Computed values

Ti$_{2}$Rh (I4/mmm, #139), Ta$_\text{Rh}$ center, 1 in every 9 substituted by r2SCAN+SOC → average DOS within approximately ±0.4 eV of the Fermi level 0.853 states/eV per atom
FrRbMnF$_{6}$ (F$\bar{4}$3m, #216), (110)-oriented surface, 9.4-Å-thick slab by HSE → mean nearest-neighbor separation 2.077 Å, separation of the film's two opposite outermost atomic planes 8.595 Å, smallest interatomic separation 1.788 Å
pyrite-type platinum pernitride, Ni$_\text{N}$ center, 1 in every 16 substituted by HSE → calculated maximum gap around the Fermi energy 0.772 eV, calculated energy of the lowest unoccupied state relative to the highest occupied state 0.772 eV, total magnetic moment per cell 1 Bohr magnetons, largest on-site spin moment 0.737 Bohr magnetons
Hf$_{2}$ZrSiC$_{4}$ (P3m1, #156), (11$\bar{2}$0)-oriented surface, 3.5-Å-thick slab by HSE → mean nearest-neighbor separation 1.977 Å, separation of the film's two opposite outermost atomic planes 1.955 Å, smallest interatomic separation 1.797 Å